First-principles data

Within collision-limit rate theory on PBE0-D3(BJ)//ωB97X-D3(BJ), the bimolecular gas-phase exchange TaH3F2 + BH3 → TaH4F + BH2F (remark: not checked against measurements; no saddle was found, and the real rate may be far lower; the pair may be trapped as a complex) is found to have a log10 rate constant (upper bound, cm3 molecule-1 s-1, 100 °C, high-P limit) of -19.4, a log10 rate constant (upper bound, cm3 molecule-1 s-1, 200 °C, high-P limit) of -16.9, a log10 rate constant (upper bound, cm3 molecule-1 s-1, 300 °C, high-P limit) of -15.3 and a log10 rate constant (upper bound, cm3 molecule-1 s-1, 400 °C, high-P limit) of -14.1. The reaction F(g) → F(surface) on initially bare Ag(100), after adsorbing 18.1 F per nm² (1.33 nm² cell) was studied in rev-vdW-DF2//r2SCAN+rVV10 (remark: r2SCAN+rVV10 missed its lab check; a rebuilt layer, which a real surface needn't reach), where its avg. reaction energy, zero to current coverage equals -3.47 eV.